Calculations on the (110) facet of InIr₄Y₅ [P4/mmm, tetragonal] (slab thickness = 4.7 Å) with DFT (PBEsol) yield a calculated VBM–CBM gap of 0.0 eV. Calculations on Ta at the Ir position (13-fold site) in Ir₃Si [I4/mcm, tetragonal] (substituted fraction x = 1/24) with DFT (PBEsol) yield a substitution energy of -1.0 eV. With DFT (r2SCAN), we obtain for the (11-20) facet of Mo₃W₄ [R3m, rhombohedral] (slab thickness = 6.7 Å) a mean nearest-neighbour distance of 2.673 Å, a film thickness (nucleus to nucleus) of 4.345 Å and a minimum nearest-neighbour distance of 2.656 Å. Calculations on the (100) surface of YScCu [P4/nmm] (11.1 Å film) with r2SCAN+SOC yield a work function Φ of 2.9 eV. With DFT (r2SCAN), we obtain for the (11-20) facet of In₄MgNi₂ [R-3m, rhombohedral] (slab thickness = 10.7 Å) a DOS near EF (about ±0.2 eV) of 0.487 states/eV per atom. With hybrid DFT (HSE06), we obtain for the (11-20) surface of CoCuIn3 [P3m1] (8.8 Å film) a calculated VBM–CBM gap of 0.0 eV. With hybrid DFT (HSE06), we obtain for the (11-20) facet of GaInP₂ [R-3m, rhombohedral] (slab thickness = 8.0 Å) an ionisation energy of 5.3 eV. With DFT (r2SCAN), we obtain for As₄La₈S₃Sb [R-3m, rhombohedral] a heat of formation of -2.0 eV per atom.